DFT results

1. CsHoS₂ (P6₃/mmc, #194), temperature: 300: r2SCAN+rVV10 r2SCAN-BTE phonon thermal conductivity at 300 K, maximised over all directions 4.95 W/(m K), lattice contribution to the thermal conductivity at 300 K (directional average, single isotope per element, r2SCAN + BTE) 4.24 W/(m K), τ_4ph⁻¹/τ_tot⁻¹ for heat-carrying modes (r2SCAN-BTE, T = 300 K) 11 %, Λ_50 at 300 K (phonon BTE, r2SCAN) 28.4 nm
2. chalcopyrite AgGaS₂ (I-42d, #122), temperature: 300: r2SCAN r2SCAN-BTE phonon thermal conductivity at 300 K, maximised over all directions 1.10 W/(m K), lattice contribution to the thermal conductivity at 300 K (directional average, single isotope per element, r2SCAN + BTE) 1.05 W/(m K), average frequency-normalised phonon broadening at 300 K at the r2SCAN level 3.6 %, relative coherence contribution to the lattice thermal conductivity at 300 K (r2SCAN) 12 %, τ_4ph⁻¹/τ_tot⁻¹ for heat-carrying modes (r2SCAN-BTE, T = 300 K) 31 %, Λ_50 at 300 K (phonon BTE, r2SCAN) 13.4 nm
3. CsAgZnTe2 (P21/c), temperature: 300: r2SCAN+rVV10 r2SCAN-BTE phonon thermal conductivity at 300 K, maximised over all directions 0.53 W/(m K), lattice contribution to the thermal conductivity at 300 K (directional average, single isotope per element, r2SCAN + BTE) 0.47 W/(m K), τ_4ph⁻¹/τ_tot⁻¹ for heat-carrying modes (r2SCAN-BTE, T = 300 K) 20 %, Λ_50 at 300 K (phonon BTE, r2SCAN) 19.0 nm
4. monoclinic BaCO3 (P21/m), temperature: 300: r2SCAN r2SCAN-BTE phonon thermal conductivity at 300 K, maximised over all directions 2.20 W/(m K), lattice contribution to the thermal conductivity at 300 K (directional average, single isotope per element, r2SCAN + BTE) 1.88 W/(m K), τ_4ph⁻¹/τ_tot⁻¹ for heat-carrying modes (r2SCAN-BTE, T = 300 K) 28 %, Λ_50 at 300 K (phonon BTE, r2SCAN) 11.0 nm
5. ZrTiO4 (Pca21), temperature: 300: r2SCAN r2SCAN-BTE phonon thermal conductivity at 300 K, maximised over all directions 4.02 W/(m K), lattice contribution to the thermal conductivity at 300 K (directional average, single isotope per element, r2SCAN + BTE) 3.52 W/(m K), τ_4ph⁻¹/τ_tot⁻¹ for heat-carrying modes (r2SCAN-BTE, T = 300 K) 4 %, Λ_50 at 300 K (phonon BTE, r2SCAN) 15.6 nm
6. PbGa₂S₄ (Cccm, #66), temperature: 300: r2SCAN r2SCAN-BTE phonon thermal conductivity at 300 K, maximised over all directions 2.01 W/(m K), lattice thermal conductivity along the least conductive direction at 300 K (r2SCAN) 0.47 W/(m K), κ_L,max/κ_L,min (r2SCAN, 300 K) 4.3, lattice contribution to the thermal conductivity at 300 K (directional average, single isotope per element, r2SCAN + BTE) 1.02 W/(m K), average frequency-normalised phonon broadening at 300 K at the r2SCAN level 5.1 %, relative coherence contribution to the lattice thermal conductivity at 300 K (BTE, r2SCAN) 18 %
7. KLaF4 (P4/mmm), temperature: 300: r2SCAN r2SCAN-BTE phonon thermal conductivity at 300 K, maximised over all directions 6.07 W/(m K), smallest principal value of the lattice thermal conductivity tensor at 300 K from the Boltzmann transport equation with r²SCAN 2.71 W/(m K), anisotropy factor κ_lat(max)/κ_lat(min) at T = 300 K from the BTE with the r2SCAN meta-GGA 2.24, lattice contribution to the thermal conductivity at 300 K (directional average, single isotope per element, r2SCAN + BTE) 4.95 W/(m K), average relative linewidth ⟨Γ/ω⟩ at 300 K from the r2SCAN phonon Boltzmann equation 3.4 %, relative coherence contribution to the lattice thermal conductivity at 300 K (BTE, r2SCAN) 5 %
8. NaLaZr2O6 (Pmc21), temperature: 300: r2SCAN r2SCAN-BTE phonon thermal conductivity at 300 K, maximised over all directions 3.37 W/(m K), lattice contribution to the thermal conductivity at 300 K (directional average, single isotope per element, r2SCAN + BTE) 3.09 W/(m K), τ_4ph⁻¹/τ_tot⁻¹ for heat-carrying modes (r2SCAN-BTE, T = 300 K) 10 %, Λ_50 at 300 K (phonon BTE, r2SCAN) 27.7 nm
9. HoBiThO₂ (I4mm, #107), temperature: 300: r2SCAN r2SCAN-BTE phonon thermal conductivity at 300 K, maximised over all directions 6.16 W/(m K), lattice contribution to the thermal conductivity at 300 K (directional average, single isotope per element, r2SCAN + BTE) 5.20 W/(m K), τ_4ph⁻¹/τ_tot⁻¹ for heat-carrying modes (r2SCAN-BTE, T = 300 K) 8 %, Λ_50 at 300 K (phonon BTE, r2SCAN) 19.5 nm
10. rock-salt LuN, temperature: 300: r2SCAN r2SCAN-BTE phonon thermal conductivity at 300 K, maximised over all directions 31.38 W/(m K), lattice contribution to the thermal conductivity at 300 K (directional average, single isotope per element, r2SCAN + BTE) 31.40 W/(m K), τ_4ph⁻¹/τ_tot⁻¹ for heat-carrying modes (r2SCAN-BTE, T = 300 K) 12 %, Λ_50 at 300 K (phonon BTE, r2SCAN) 44.4 nm
11. Na₂CuP (Cmcm, #63), temperature: 300: r2SCAN r2SCAN-BTE phonon thermal conductivity at 300 K, maximised over all directions 3.92 W/(m K), lattice contribution to the thermal conductivity at 300 K (directional average, single isotope per element, r2SCAN + BTE) 3.05 W/(m K), τ_4ph⁻¹/τ_tot⁻¹ for heat-carrying modes (r2SCAN-BTE, T = 300 K) 12 %, Λ_50 at 300 K (phonon BTE, r2SCAN) 11.0 nm
12. K₃AgO₂ (Ibam, #72), temperature: 300: r2SCAN r2SCAN-BTE phonon thermal conductivity at 300 K, maximised over all directions 1.99 W/(m K), smallest principal value of the lattice thermal conductivity tensor at 300 K from the Boltzmann transport equation with r²SCAN 1.43 W/(m K), anisotropy factor κ_lat(max)/κ_lat(min) at T = 300 K from the BTE with the r2SCAN meta-GGA 1.39, lattice contribution to the thermal conductivity at 300 K (directional average, single isotope per element, r2SCAN + BTE) 1.67 W/(m K), average frequency-normalised phonon broadening at 300 K at the r2SCAN level 4.1 %, relative coherence contribution to the lattice thermal conductivity at 300 K (r2SCAN) 16 %
13. Ba₂LuSbO₆ (Fm-3m, #225), temperature: 300, grain: 20: r2SCAN r2SCAN-BTE phonon thermal conductivity at 300 K, maximised over all directions 5.70 W/(m K), lattice contribution to the thermal conductivity at 300 K (directional average, single isotope per element, r2SCAN + BTE) 5.71 W/(m K), τ_4ph⁻¹/τ_tot⁻¹ for heat-carrying modes (r2SCAN-BTE, T = 300 K) 18 %, Λ_50 at 300 K (phonon BTE, r2SCAN) 12.5 nm
14. RhAsS (P213), temperature: 300: r2SCAN r2SCAN-BTE phonon thermal conductivity at 300 K, maximised over all directions 29.11 W/(m K), smallest principal value of the lattice thermal conductivity tensor at 300 K from the Boltzmann transport equation with r²SCAN 29.11 W/(m K), anisotropy factor κ_lat(max)/κ_lat(min) at T = 300 K from the BTE with the r2SCAN meta-GGA 1.00, lattice contribution to the thermal conductivity at 300 K (directional average, single isotope per element, r2SCAN + BTE) 29.20 W/(m K), average relative linewidth ⟨Γ/ω⟩ at 300 K from the r2SCAN phonon Boltzmann equation 0.3 %, relative coherence contribution to the lattice thermal conductivity at 300 K (BTE, r2SCAN) 0.0 %
15. K2TaSbO6 (Fm-3m), temperature: 300, grain: 20: r2SCAN r2SCAN-BTE phonon thermal conductivity at 300 K, maximised over all directions 18.24 W/(m K), lattice contribution to the thermal conductivity at 300 K (directional average, single isotope per element, r2SCAN + BTE) 18.42 W/(m K), τ_4ph⁻¹/τ_tot⁻¹ for heat-carrying modes (r2SCAN-BTE, T = 300 K) 8 %, Λ_50 at 300 K (phonon BTE, r2SCAN) 39.8 nm
16. SnTaN₃ (Cc, #9), temperature: 300, grain: 50: r2SCAN r2SCAN-BTE phonon thermal conductivity at 300 K, maximised over all directions 12.84 W/(m K), smallest principal value of the lattice thermal conductivity tensor at 300 K from the Boltzmann transport equation with r²SCAN 8.29 W/(m K), anisotropy factor κ_lat(max)/κ_lat(min) at T = 300 K from the BTE with the r2SCAN meta-GGA 1.55, lattice contribution to the thermal conductivity at 300 K (directional average, single isotope per element, r2SCAN + BTE) 10.51 W/(m K), average relative linewidth ⟨Γ/ω⟩ at 300 K from the r2SCAN phonon Boltzmann equation 1.5 %, relative coherence contribution to the lattice thermal conductivity at 300 K (BTE, r2SCAN) 1 %
17. LiCu₂TaS₄ (P-42m, #111), temperature: 300: r2SCAN r2SCAN-BTE phonon thermal conductivity at 300 K, maximised over all directions 6.78 W/(m K), lattice contribution to the thermal conductivity at 300 K (directional average, single isotope per element, r2SCAN + BTE) 5.23 W/(m K), τ_4ph⁻¹/τ_tot⁻¹ for heat-carrying modes (r2SCAN-BTE, T = 300 K) 11 %, Λ_50 at 300 K (phonon BTE, r2SCAN) 81.4 nm
18. RbI₂Br (Pnma, #62), temperature: 300: r2SCAN+rVV10 r2SCAN-BTE phonon thermal conductivity at 300 K, maximised over all directions 0.38 W/(m K), lattice contribution to the thermal conductivity at 300 K (directional average, single isotope per element, r2SCAN + BTE) 0.33 W/(m K), mean relative phonon linewidth at 300 K (dispersion-corrected r2SCAN) 6.3 %, relative coherence contribution to the lattice thermal conductivity at 300 K (dispersion-corrected r2SCAN) 31 %, τ_4ph⁻¹/τ_tot⁻¹ for heat-carrying modes (r2SCAN-BTE, T = 300 K) 13 %, Λ_50 at 300 K (phonon BTE, r2SCAN) 6.0 nm
19. YAuO₂ (R-3m, #166), temperature: 300, grain: 20: r2SCAN r2SCAN-BTE phonon thermal conductivity at 300 K, maximised over all directions 5.66 W/(m K), lattice contribution to the thermal conductivity at 300 K (directional average, single isotope per element, r2SCAN + BTE) 5.12 W/(m K), τ_4ph⁻¹/τ_tot⁻¹ for heat-carrying modes (r2SCAN-BTE, T = 300 K) 23 %, Λ_50 at 300 K (phonon BTE, r2SCAN) 8.2 nm
20. Cs4CdP2 (R-3m), temperature: 300: r2SCAN+rVV10 r2SCAN-BTE phonon thermal conductivity at 300 K, maximised over all directions 0.80 W/(m K), smallest principal value of the lattice thermal conductivity tensor at 300 K from the Boltzmann transport equation with r²SCAN 0.62 W/(m K), anisotropy factor κ_lat(max)/κ_lat(min) at T = 300 K from the BTE with the r2SCAN meta-GGA 1.29, lattice contribution to the thermal conductivity at 300 K (directional average, single isotope per element, r2SCAN + BTE) 0.74 W/(m K), average relative linewidth ⟨Γ/ω⟩ at 300 K from the r2SCAN phonon Boltzmann equation 4.1 %, relative coherence contribution to the lattice thermal conductivity at 300 K (BTE, r2SCAN) 11 %
21. KGaSnO₄ (C2/m, #12), temperature: 300: r2SCAN r2SCAN-BTE phonon thermal conductivity at 300 K, maximised over all directions 7.17 W/(m K), lattice contribution to the thermal conductivity at 300 K (directional average, single isotope per element, r2SCAN + BTE) 5.51 W/(m K), τ_4ph⁻¹/τ_tot⁻¹ for heat-carrying modes (r2SCAN-BTE, T = 300 K) 7 %, Λ_50 at 300 K (phonon BTE, r2SCAN) 18.9 nm
22. OsAsP (P2/m, #10): r2SCAN r2SCAN-BTE phonon thermal conductivity at 300 K, maximised over all directions 32.37 W/(m K), Λ_50 at 300 K (phonon BTE, r2SCAN) 112.4 nm, lattice contribution to the thermal conductivity at 300 K (directional average, single isotope per element, r2SCAN + BTE) 28.69 W/(m K), τ_4ph⁻¹/τ_tot⁻¹ for heat-carrying modes (r2SCAN-BTE, T = 300 K) 2 %
23. Cs₄HgP₂ (R-3m, #166), temperature: 300: r2SCAN+rVV10 r2SCAN-BTE phonon thermal conductivity at 300 K, maximised over all directions 0.79 W/(m K), smallest principal value of the lattice thermal conductivity tensor at 300 K from the Boltzmann transport equation with r²SCAN 0.68 W/(m K), anisotropy factor κ_lat(max)/κ_lat(min) at T = 300 K from the BTE with the r2SCAN meta-GGA 1.16, lattice contribution to the thermal conductivity at 300 K (directional average, single isotope per element, r2SCAN + BTE) 0.76 W/(m K), average relative linewidth ⟨Γ/ω⟩ at 300 K from the r2SCAN phonon Boltzmann equation 3.4 %, Λ_50 at 300 K (phonon BTE, r2SCAN) 11.9 nm
24. Li2PtO3 (C2/m), temperature: 300: r2SCAN r2SCAN-BTE phonon thermal conductivity at 300 K, maximised over all directions 4.73 W/(m K), smallest principal value of the lattice thermal conductivity tensor at 300 K from the Boltzmann transport equation with r²SCAN 2.92 W/(m K), anisotropy factor κ_lat(max)/κ_lat(min) at T = 300 K from the BTE with the r2SCAN meta-GGA 1.62, lattice contribution to the thermal conductivity at 300 K (directional average, single isotope per element, r2SCAN + BTE) 4.11 W/(m K), average relative linewidth ⟨Γ/ω⟩ at 300 K from the r2SCAN phonon Boltzmann equation 5.4 %, Λ_50 at 300 K (phonon BTE, r2SCAN) 17.8 nm